Calculated properties

When Sc replacing Hf in zircon-type hafnium(IV) silicate (charge 0, spin 1/2, about C1 symmetry, nucleus: O with 1 Si at 1.65 Å and 2 Hf at 2.18 to 2.27 Å, 2.45 Å from the atom with the most spin) is calculated with HSE06 hybrid DFT (remark: a lower, rearranged state exists), the Fermi contact hyperfine coupling a_iso of ¹⁷O is -31.4 MHz, the ¹⁷O anisotropic HFCC A_aniso (A∥ = A_iso + 2A_aniso) is -33.6 MHz, the ¹⁷O C_Q is 2.98 MHz, the EFG asymmetry parameter η is 0.31, the Voronoi spin population of the atom is 0.198 electrons and the net s-electron spin within the atom's projector augmented-wave sphere is 0.005 electrons.

When polar o-HfO2 with 6.25% of the cations replaced by Ag and 4.69% of the O sites left vacant as compensation (fully relaxed, one Hf30Ag2O61 special quasirandom structure (SQS), single-domain, x_1 along the long axis and x_3 along P, with P referenced to fluorite) is calculated with r2SCAN+rVV10, the clamped-ion e33 is 0.51 C/m2, the internal-strain part of the piezoelectric stress constant e33 is -1.33 C/m2 and the clamped-ion elastic constant C33 is 439 GPa.

We ran ωB97M-V//ωB97X-D3(BJ) on the gas-phase oxidative addition of CH3CH2I to the rhodium complex Rh(hfac)(CO), yielding Rh(C2H5)(hfac)I(CO) (hfac: hexafluoroacetylacetonate) (remark: this method missed its lab check on activation energies; backside and radical paths weren't searched) and found that its H(TS) − H(separated reactants) at 298 K on the singlet (S = 0) surface is -37.0 kJ mol⁻¹.

When the reaction WF6 → WF5* + F* (dissociative adsorption) on SiO2(0001) (α-quartz, bare, siloxane termination) (computational cell spanning 1.44 nm^2) is calculated with rev-vdW-DF2//r2SCAN+rVV10 (remark: not checked against measurements), the pre-reaction adsorption energy (negative = energetically favorable) is -0.21 eV and the reaction energy referenced to the separated reactants, for the most favourable site found is 1.38 eV.

We ran rev-vdW-DF2 on the reaction Ti(CH3)Cl3* + Al* → Ti(CH3)Cl2* + AlCl* on Al-terminated Al3Ti(110) precovered with 17.1 Al per nm² (periodic surface cell of 1.4 square nanometres) (remark: the surface itself rearranges; the program warned about an electronic state; the barrier may be too low, as DFT didn't follow the whole path; DFT didn't follow the whole path) and found that its d(Ti–Cl) at the transition state for the bond being cleaved is 2.34 Å, its d(Cl–Al) at the transition state for the incipient bond is 2.46 Å, its ν_imag of the transition state (magnitude, slab frozen) is 35 cm^-1, its net adsorbate charge at the transition state from Bader analysis is -0.28 e and its change in forward activation energy on including zero-point energy is -0.02 eV.

When an O atom (bonded to 3 In and 1 Ga; 3.74 Å from the defect) at an O vacancy holding two H (charge +2; as one H on metal and a hydroxyl; the missing O was bonded to 3 In and 1 Ga; nearest metals Ga at 2.0 Å, In at 2.1 Å, In at 2.2 Å, In at 2.4 Å and In at 3.6 Å) in amorphous indium gallium oxide with an atomic In:Ga ratio of 3:1 is calculated with LAK on r2SCAN geometries (remark: such values missed their lab check; a learned potential made the glass), the nuclear quadrupole coupling constant C_Q of ¹⁷O is 2.07 MHz.

We ran binary-encounter-Bethe (BEB) theory on Hartree-Fock orbitals with an ωB97M-V threshold on gaseous BH3(thf) (name: trihydrido(tetrahydrofuran)boron) (remark: this method missed its lab check) and found that its maximum total EI cross section is 14.0 Å².

When a Zn atom (bonded to 4 O; 3.08 Å from the defect) at an O vacancy holding one H (charge +1; as H on metal; the missing O was bonded to 4 Zn; nearest metals Zn at 1.9 Å, Zn at 2.0 Å, Zn at 2.0 Å, Zn at 2.4 Å and Zn at 3.1 Å) in amorphous Ga-Zn oxide (Ga:Zn = 1:5) is calculated with HSE06 on r2SCAN geometries (remark: such values missed their lab check; a learned potential made the glass), the zinc-67 quadrupolar coupling C_Q is -18.6 MHz.

When the gas-phase silylation Ta((CH3)3CN)(N(CH3)2)3 + SiHCl3 → Ta((CH3)3CN)(N(CH3)2)2(SiCl3) + HN(CH3)2 is calculated with r2SCAN-D4 on a saddle from the learned potential OrbMol-v2 (remark: not checked against measurements; DFT didn't confirm this saddle), the electronic energy of the transition structure in step 2 of the 2-step singlet mechanism referenced to the isolated reactants is 45.6 kJ mol⁻¹.

We ran r2SCAN+rVV10 on the Sb_2 cluster on Mo(110) with a 1/2 ML (2×1) O overlayer in threefold hollows (lowest-energy structure found, surface reactions included) (remark: this method missed its lab check; it reacts with the surface, and a lower structure may well be missing) and found that its energy gain per atom on clustering of isolated adatoms (positive if clustering is favorable) is 0.28 eV and its cluster binding energy per atom with respect to atoms in vacuum (> 0 if bound) is 3.58 eV.

When Hf replacing Y complexed with N replacing O in C-type yttrium sesquioxide (charge -1, spin 1/2, on the Y site with 6 O at a mean 2.28 Å, about C1 symmetry, nucleus: O with 4 Y at 2.21 to 2.28 Å, 4.15 Å from the atom with the most spin) is calculated with HSE06 hybrid DFT, the p-orbital spin population in the atom's PAW sphere is 0.013 electrons.

We ran DFT-LDA on antipolar o-ZrO2 (Pbca) doped with 3.12 cat.% V and with N on 1.56% of the anion sites (fully relaxed, single Zr31VO63N SQS) (remark: not checked against measurements) and found that its relative energy with respect to the ferroelectric Pca2_1 phase is -10.8 meV per formula unit.

When solid V(iPr-amd)(C5Me5)Cl (molecular crystal, space group P21/c, 4 formula units per primitive cell) is calculated with rev-vdW-DF2 (remark: this method missed its lab check on differences between like compounds; this functional's sublimation energies depend on the pseudopotentials), the static sublimation energy without vibrational contributions is 129.9 kJ mol⁻¹, the subl. enthalpy (298 K, ΔE_static − 2RT approximation) is 124.9 kJ mol⁻¹, the negative of the intermolecular lattice energy is 136.1 kJ mol⁻¹ and the intramolecular energy change on going from the crystal conformation to the relaxed gas-phase conformation is -6.2 kJ mol⁻¹.

We ran PBEsol on HSE06 geometries on Lu replacing Hf complexed with Ti replacing Hf in monoclinic hafnium(IV) oxide (charge 0, spin 1/2, about C1 symmetry, nucleus: O with 3 Hf at 2.04 to 2.15 Å, 2.74 Å from the atom with the most spin) and found that its Fermi contact hyperfine coupling a_iso of ¹⁷O is -5.00 MHz, its ¹⁷O anisotropic HFCC A_aniso (A∥ = A_iso + 2A_aniso) is -9.36 MHz, its ¹⁷O C_Q is 0.91 MHz and its Voronoi spin population of the atom is 0.059 electrons.

When the reaction Si3H8* → SiH3SiH2* + SiH3* on Si-terminated NiSi2(111) precovered with 1.7 PF3 per nm² (1.15 nm² cell) is calculated with r2SCAN+rVV10//rev-vdW-DF2 (remark: the same calculation in rev-vdW-DF2 missed its lab check on clean surfaces' barriers; only an estimate, as no saddle converged), the intrinsic activation energy of the surface step, from the adsorbed reactant is 0.82 eV and the transition-state destabilization relative to the clean surface, both energies referenced to the gas (positive = less stable) is -0.10 eV.

We ran r2SCAN+rVV10 on a 5-atom Fe cluster on TiN(111), with a full layer of F in the places of the next N (unreacted with the surface) (remark: this method missed its lab check; a larger cell may hold a lower, longer shape; rests on an intact structure that is metastable against reacting with the surface; an idealized termination) and found that its energy difference between heaped or upright and flat-lying structures (former minus latter) is -1.02 eV.

When C replacing Al complexed with La replacing Al in α-aluminum(III) oxide [#167] (charge 0, spin 1/2, about C1 symmetry, nucleus: O with 1 C at 1.34 Å, 2 Al at 1.90 to 2.10 Å and 1 La at 2.19 Å, 1.34 Å from the atom with the most spin) is calculated with HSE06 hybrid DFT, the Fermi contact hyperfine coupling a_iso of ¹⁷O is -37.0 MHz, the ¹⁷O anisotropic HFCC A_aniso (A∥ = A_iso + 2A_aniso) is -13.6 MHz, the ¹⁷O C_Q is -8.44 MHz, the EFG asymmetry parameter η is 0.24, the Voronoi spin population of the atom is 0.070 electrons and the net s-electron spin within the atom's projector augmented-wave sphere is 0.004 electrons.

We ran DFT-LDA on Mg-Zr co-doped wurtzite GaN with 8.33% Mg and 8.33% Zr on the cation sites ((0001) epitaxial film, biaxial strain of 0%, alloy modelled by one Ga40Mg4Zr4N48 SQS, spatially uniform P reversal passing through hexagonal BN-like layers) (remark: the same calculation in r2SCAN+rVV10 missed its lab check; real films switch at far lower fields) and found that its intrinsic coercive field from max. dE/dP along the path, forward switching is 35.2 MV/cm and its intrinsic coercive field from the maximum slope of the switching path, backward is 35.1 MV/cm.

When the nearest metal to an H on metal at an O vacancy holding one H (charge +1) in amorphous In-Ga-Zn oxide (In:Ga:Zn = 2:1:1) is calculated with LAK ΔSCF on r2SCAN geometries (remark: not checked against measurements; a learned potential made the glass; without the cell's charged background, about 0.2 eV higher per unit of positive charge), the Ga 2p XPS binding-energy shift from the element's average in the defect-free film (mean over 8 Ga-occupied sites) is 0.25 eV, the lowest shift in Ga 2p core-electron binding energy (ΔCEBE) among 8 gallium sites, measured from the gallium mean in the defect-free film is -0.11 eV and the Ga 2p BE shift vs. the defect-free film's Ga mean (highest of 8 sites occupied by Ga) is 0.59 eV.

We ran DFT-LDA on monoclinic (P21/c) HfO2 with S on 1.56% of the anion sites (stress-free, Hf32O63S cell) (remark: not checked against measurements) and found that its relative energy with respect to the ferroelectric Pca2_1 phase is -51.5 meV per formula unit.

When the (201) surface of antipolar orthorhombic (Pbca) Hf0.5Zr0.5O2 (long axis a, with water at a chemical potential of -1.5 eV from a free molecule's energy at 0 K, lowest termination found) is calculated with r2SCAN+rVV10 (remark: not checked against measurements), the Γ_H2O is 4.0 H2O per nm².

When the removal of one surface atom as SiF4(g) on Br-terminated Si(100)-(2×1), one Br per dimer atom, after substituting F for 6.8 Br per nm² (in-plane supercell area: 1.18 nm2) is calculated with RPBE//r2SCAN+rVV10 (remark: not checked against measurements; an upper bound), the lowest-energy removal cost among the sites examined, any ligands taken off the surface is 3.32 eV.

We ran HSE06 hybrid DFT on an Al interstitial in gallium mononitride (q = +1) and found that its d_Al–N (3 nearest N) is 1.92 Å, its d(Al–N) for the 4th nearest N atom is 1.99 Å and its distance between Al and its nearest Ga neighbour is 2.21 Å.

When diffusion of subsurface H toward the Si-terminated ZrSi2(021) surface (axes c < a < b, 1.6 H atoms/nm², from its most stable site 2.58 to 5.16 Å deep to that up to 2.58 Å deep, no tunneling) is calculated with RPBE + harmonic transition-state theory on rescaled rev-vdW-DF2 geometries and vibrations (remark: not checked against measurements), the log10 of the rate coefficient in 1/s at 200 °C is 11.1, the log10 of the rate coefficient in 1/s at 300 °C is 11.4 and the log10 of the rate coefficient in 1/s at 400 °C is 11.7.

When O replacing As complexed with Si replacing Al in aluminium arsenide (charge 0, C3v symmetry, local vibrational mode: the 7th highest of 8, shared by the defect's O and Si, in a phonon gap) is calculated with r2SCAN meta-GGA (remark: its lab check passed, but had no case like this), the harmonic frequency is 272 cm^-1, the ω_harm (¹⁶O→¹⁸O at defect O) is 267 cm^-1 and the harmonic frequency with the defect's ²⁸Si replaced by ³⁰Si is 268 cm^-1.

We ran HSE06 hybrid DFT on O-vacancy defect near the interface between Al2O3 and Si(001) (interface 2: lower (001) Si face in contact with Al2O3, site 0.5 Å inside a-Al2O3, coordinated by 1 Al + 1 Si) (remark: one site in one model; shallow levels aren't counted) and found that its stable charge q for E_V ≤ E_F ≤ E_C of Si is 0.00 e.

We ran RPBE//rev-vdW-DF2 on the ligand dissociation step Ir(acac)(CO)(ad) → acac(ad) + Ir(CO)(ad) on the (100) facet of Ir (acac: acetylacetonate) (remark: the saddle is mainly another motion than the bond's breaking) and found that its intrinsic activation energy of the surface step, from the adsorbed reactant is 0.57 eV.

When Ga replacing In complexed with a vacant In site in bixbyite diindium trioxide [#206] (6-fold O-coordinated In site (mean distance 2.19 Å) and 6-fold O-coordinated In site (mean distance 2.19 Å), total magnetic moment 3 μB for q = +2 and 2 μB for q = +1) is calculated with HISS (remark: the same atoms are lower as another defect; the host also self-traps holes; such values missed their lab check), the vertical excitation energy from the VBM to the defect level, initial charge state +2 is 2.37 eV.

We ran r2SCAN ΔSCF on a Ga atom (with a share of the trapped electrons; neighbours O at 1.88, 1.89 and 1.89 Å; nearest metal In at 2.75 Å; 1.5 Å from the defect) at an O vacancy (charge 0; the missing O was bonded to 2 In and 1 Ga; nearest metals Ga at 1.5 Å, In at 1.6 Å, In at 2.3 Å, In at 3.2 Å and In at 3.5 Å) in a-In–Ga–Zn–O with cation ratio In:Ga:Zn = 10:1:1 (remark: not checked against measurements; a learned potential made the glass) and found that its Ga 2p binding energy relative to the average for gallium in the defect-free film is 0.05 eV.

We ran r2SCAN+rVV10 on the initially clean α-MoO3(010) surface with 0.8 O atoms per nm² each replaced by 2 Cl (in-plane supercell area: 1.29 nm2) (remark: a rebuilt layer, which a real surface needn't reach; the slab may be too thin) and found that its valence band maximum of the slab's upper half relative to vacuum is -8.72 eV and its vacuum-referenced CBM projected on the upper half of the slab is -6.23 eV.

When an added Co atom in a-Y2O3 (net charge +3, Fermi energy at midgap, cell average over ground-state sites) is calculated with PBEsol on r2SCAN geometries (remark: not checked against measurements; a learned potential made the glass; the glass settled further in some cells), the solution energy referenced to bulk Co is 2.48 eV and the E_sol vs. isolated Co atom is -3.34 eV.

We ran HSE06 hybrid DFT on Ti replacing Ga complexed with interstitial O in beta-gallium sesquioxide (charge 0, spin 1/2, on the Ga site with 6 O at a mean 2.00 Å, about C1 symmetry, nucleus: Ga with 5 O at 1.85 to 2.01 Å, 2.01 Å from the atom with the most spin) (remark: this charge is never the stable one) and found that its C_Q(⁶⁹Ga) is 21.5 MHz, its EFG asymmetry parameter η is 0.16, its Voronoi spin population of the atom is -0.010 electrons, its net s-electron spin within the atom's projector augmented-wave sphere is -0.006 electrons, its p-orbital spin population in the atom's PAW sphere is -0.008 electrons and its d-orbital spin population in the atom's PAW sphere is 0.001 electrons.